Task: estimate the DFT-r2SCAN result for cubic Cs$_2$RbSbF$_6$ (space group Fm$\bar{3}$m).
Answer: median ħω of optical transitions 11.85 eV

Q: What does rMS-RPBEl give for monoclinic Sc$_2$Mn$_2$CSi$_2$ (space group C2/m) (no spin)?
A: The density of states within about 0.2 eV of the Fermi energy is 0.767 states/eV per atom.

Q: What does rev-vdW-DF2 give for trigonal InScN$_2$ (space group P$\bar{3}$m1) (on the lattice of GaScN2)?
A: The incompressibility is 268 GPa.

Q: What does DFT-PBEsol give for triclinic Zn$_3$PbHg$_2$S$_6$ (space group P1) (on the lattice of Zn3CdHg2S6)?
A: The Debye temperature from elastic wave velocities is 162.9 K.

Task: estimate the DFT-r2SCAN result for monoclinic CoRhAs$_2$ (space group P2$_1$/m).
Answer: cell volume per atom 14.4 Å³/atom

Task: estimate the GFN1-xTB (tight binding) result for a free-standing 2D crystal of NbMoS$_4$ (+2% biaxial strain in its plane).
Answer: density of states within about 0.2 eV of the Fermi energy 0.944 states/eV per atom, strain-induced change in total energy 7.624 meV per atom and average in-plane stress (tensile positive) 1.707 N/m

Q: What does DFT-HSE06 give for cubic TaFe (space group Pm$\bar{3}$m) (spins tetrahedral) (remark: doubtful)?
A: The energy difference E − E(ferromagnetic start) is 145.1 meV per Fe atom.

Task: estimate the PET-OMat-S (machine-learned potential) result for MgCd3SeTe3 (space group P3m1).
Answer: cell volume per atom 34.2 Å³/atom

Task: estimate the DFT-HSE06 result for orthorhombic BaCaCdAs$_2$ (space group Cmc2$_1$).
Answer: a 4.462 Å, b lattice parameter 17.83 Å, unit-cell parameter c 7.176 Å, calculated density 5.116 g/cc and ⟨d$_{NN}$⟩ 2.891 Å

Q: What does DFT-r2SCAN give for URh2Si2 (space group Fmmm) (+2.25% biaxial strain in the (110) plane)?
A: The net spin moment is 0.00 μB/atom.

Task: estimate the vdW-DF3-opt1 result for tetragonal Hf$_3$PdNi$_2$ (space group P4/mmm).
Answer: calculated bandgap 0.00 eV

Task: estimate the DFT-r2SCAN result for orthorhombic AuMnZrS$_4$ (space group Imma).
Answer: density of states within about 0.4 eV of the Fermi energy 0.275 states/eV per atom, spin polarization around the Fermi energy 87.32 % and largest atomic spin magnetic moment 3.935 Bohr magnetons

Task: estimate the DFT-PBEsol result for tetragonal WPt$_5$ (space group P4/mmm).
Answer: calculated density 21.27 g/cc, ⟨d$_{NN}$⟩ 2.739 Å, a 2.750 Å, unit-cell parameter c 11.96 Å and mean bond length between the W site and its 12 nearest neighbours 2.735 Å

Task: estimate the DFT-r2SCAN result for scheelite YNbO$_4$ (+2% biaxial strain in the (001) plane, other dimensions held).
Answer: threshold energy for strong absorption (10 per micrometer) 4.679 eV, reflectance R at λ = 589 nm 14.33 %, RI at 589 nm 2.218, extinction coefficient at 589 nm 0.000, RI at 193 nm 2.507 and extinction coefficient at 193 nm 0.844

Q: What does vdW-DF2 give for BiSb3P4S4 (space group P1)?
A: The cell volume per atom is 31.0 Å³/atom.

Task: estimate the MACE-MPA-0 (machine-learned potential) result for orthorhombic Hf$_4$N (space group Cmce) (at 2.5 GPa).
Answer: cell volume per atom 18.2 Å³/atom

Task: estimate the HISS+SOC result for orthorhombic Sc$_6$TeSe (space group Amm2) (+3% biaxial strain in the (001) plane, other dimensions held) (remark: doubtful: the average over energy may be far from the value at the Fermi level itself, and can even change the other way).
Answer: density of states within about 0.2 eV of the Fermi energy 0.841 states/eV per atom

Task: estimate the DFT-PBEsol result for orthorhombic Bi$_2$SbS$_4$ (space group Imma).
Answer: Debye temperature from elastic wave velocities 176.5 K

Q: What does MACE-MPA-0 (machine-learned potential) give for tetragonal Ag$_2$HgSbTe$_4$ (space group I$\bar{4}$2m)?
A: The heat of formation is -0.09 eV/atom.

Q: What does DFT-r2SCAN give for trigonal CdHg$_3$Zn$_4$Se$_8$ (space group P3m1)?
A: The cell volume per atom is 25.9 Å³/atom.

Task: estimate the DFT-HSE06 result for monoclinic Ta$_2$Ru (space group C2/m) (+2.4% uniaxial strain along [100]).
Answer: density of states within about 0.2 eV of the Fermi energy 0.468 states/eV per atom, strain-induced change in total energy 6.631 meV per atom and stress along the uniaxial loading direction (positive for tension) 5.089 GPa

Task: estimate the DFT-PBEsol result for tetragonal CoAuAgIn (space group I$\bar{4}$m2).
Answer: a 4.538 Å, unit-cell parameter c 6.228 Å, calculated density 12.39 g/cc, ⟨d$_{NN}$⟩ 2.752 Å, shortest In–neighbor distance in the first coordination shell 2.752 Å and first-shell In bond distance (max.) 3.209 Å

Task: estimate the DFT-r2SCAN result for ZrMoSi (space group Pnma) (+2% biaxial strain in the (100) plane, other dimensions held).
Answer: density of states within about 0.4 eV of the Fermi energy 0.456 states/eV per atom, strain-induced change in total energy 16.75 meV per atom and average in-plane normal stress (+ tensile, − compressive) 7.756 GPa

Task: estimate the SevenNet-0 (machine-learned potential) result for tetragonal Al$_2$GeSe (space group I$\bar{4}$2d) (-0.8% biaxial strain in the (001) plane).
Answer: strain-induced change in total energy 0.592 meV per atom and average in-plane normal stress (+ tensile, − compressive) -0.495 GPa